DFT results

Task: estimate the r²SCAN result for the (110) surface plane of sodium hydride (NaH) [Fm-3m] (NaH termination above NaH, from the bulk band edges).
Answer: ionization energy 4.68 eV

Q: What does r²SCAN give for the (102) surface of EuCuTeF [P4/nmm] (ending in CuF over Te, from the bulk band edges)?
A: The ionization energy is 3.11 eV.

Task: estimate the HSE result for Ca2O6ScTa(010) surface [P21/m] (2 O termination above ScTa, from the bulk band edges).
Answer: ionization energy 7.03 eV

Q: What does r2SCAN+U give for the (0001) surface plane of BCAO (BaCo2(AsO4)2) [R-3] (half a plane of Ba termination above O, from the bulk band edges)?
A: The ionization energy is 4.55 eV.

Task: estimate the HSE result for F6MgNb(021) surface [C2/m] (half a plane of F termination above half a plane of Mg, F, half a plane of F and Nb, from the bulk band edges).
Answer: ionization energy 6.63 eV

Task: estimate the HSE result for InO6V2(010) surface [P-1] (O termination above V, from the bulk band edges).
Answer: ionization energy 6.53 eV

Task: estimate the r²SCAN result for the (31-1) surface of Ca2ScTaN4 [P2/m] (ending in Ca2ScTaN4 over Ca2ScTaN4, from the bulk band edges).
Answer: ionization energy 2.98 eV

Task: estimate the r²SCAN result for α-tellurium dioxide(001) surface (O termination above Te, from the bulk band edges).
Answer: ionization energy 6.19 eV

Task: estimate the r2SCAN+rVV10 result for SSr3Te2(10-10) surface [P-3m1] (Sr (out of SrTe) termination above Te (out of SrTe) and SrS, from the bulk band edges).
Answer: ionization energy 2.94 eV

Task: estimate the r2SCAN+rVV10 result for HgMg3Se4(010) surface [Pmn21] (MgHgSe2 termination above Mg2Se2, from the bulk band edges).
Answer: ionization energy 6.45 eV

Task: estimate the HSE result for the (100) surface of Cd2Sn2SbP3 [C2] (ending in half a plane of SbP over Sn, from the bulk band edges).
Answer: ionization energy 5.28 eV

Task: estimate the r²SCAN result for the (010) surface of Pr2Ta2O7Cl2 [C2/m] (ending in Pr2Ta2O7Cl2 over Pr2Ta2O7Cl2, from the bulk band edges) (remark: 4f levels left out).
Answer: ionization energy 6.57 eV